{"compound": "Ca2NiIrN2", "space_group": "I4/mmm", "method": "r2SCAN+rVV10", "mass density [g/cm3]": 6.43, "energy relative to competing phases [meV atom⁻¹]": 17, "cohesion energy [eV per atom]": 5.20, "total DOS at the Fermi energy [per eV per atom]": 0.44}
{"compound": "HoZn3", "space_group": "Pnma", "method": "r2SCAN meta-GGA", "mass density [g/cm3]": 8.47, "energy relative to competing phases [meV atom⁻¹]": -8, "total DOS at the Fermi energy [per eV per atom]": 0.42}
{"compound": "tetragonal BeNa2Se4Si", "space_group": "#121", "method": "r2SCAN meta-GGA", "mass density [g/cm3]": 3.86, "cohesion energy [eV per atom]": 3.54}
{"compound": "hexagonal Ir2Li3Pd", "space_group": "#187", "method": "r2SCAN meta-GGA", "mass density [g/cm3]": 10.63, "energy relative to competing phases [meV atom⁻¹]": 28, "cohesion energy [eV per atom]": 4.14, "total DOS at the Fermi energy [per eV per atom]": 0.55}
{"compound": "β-B2Mo", "space_group": "#166", "measured": "density 7.12 g/cm³ (rhomb); B2Mo (hexagonal, P6/mmm): cohesive energy 6.55 eV per atom (atomization energy from thermochemical data at 298 K)", "method": "r2SCAN meta-GGA", "mass density [g/cm3]": 7.14, "energy relative to competing phases [meV atom⁻¹]": -51, "cohesion energy [eV per atom]": 6.45, "total DOS at the Fermi energy [per eV per atom]": 0.30}
{"compound": "rhombohedral PPoTh2", "space_group": "#166", "method": "DFT (PBEsol)", "mass density [g/cm3]": 10.33, "total DOS at the Fermi energy [per eV per atom]": 0.74}
{"compound": "cubic IrMgRhTi", "space_group": "#216", "method": "DFT (PBEsol)", "mass density [g/cm3]": 10.63, "total DOS at the Fermi energy [per eV per atom]": 0.09}
{"compound": "Cu2SbS4", "space_group": "P-3m1", "method": "r2SCAN meta-GGA", "mass density [g/cm3]": 4.50, "cohesion energy [eV per atom]": 3.42, "total DOS at the Fermi energy [per eV per atom]": 0.414}